PBEsol run on Na3TaSe4 in I-42m, no. 121 finished: computed energy band gap = 2.21 eV
PBEsol run on niobia (Nb2O5) in Pnma, no. 62 finished: computed energy band gap = 2.93 eV [experiment: Nb2O5 (U3O8 type): band gap = 3.3 eV]
MN15-L run on Zn3S2Se in P63mc, no. 186, under 6 GPa pressure finished: computed energy band gap = 2.80 eV
HSE06 run on Nb7Ru in Im-3m, +3% uniaxial strain along [001] finished: computed energy band gap = 0.00 eV